DFT results

- CsNaHgS2 [I-4m2, No. 119]: PET-OMat-S (machine-learned potential) (remark: without LO-TO splitting) highest phonon wavenumber at q = 0 (without LO–TO splitting) 257 1/cm
- ScTi2Si2 [P4/mbm, No. 127]: optB88-vdW ΔEf -0.64 eV per atom
- Ti3TaN [Pm-3m, No. 221]: SG4 DOS near EF (about ±0.2 eV) 0.564 states/eV per atom
- LaYTl2TeS3 [Pm, No. 6]: PBEsol calculated band gap 1.37 eV
- CaPd7 [Fm-3m, No. 225]: PBEsol bulk modulus B 160 GPa
- ordered LaZn1.5Hg1.5Si [C2, No. 5]: r2SCAN V/N 21.0 Å³/atom
- HfVAl2 [P4/mmm]: PBEsol bulk modulus B 130 GPa
- ordered MgS0.8Te0.2 [I-4, No. 82]: PBEsol ΔEf -1.28 eV per atom